DFT results

Calculations on the (201) surface of Nb4ZnSi (P4/mcc) with r²SCAN yield a surface energy γ of 2.51 J m-2.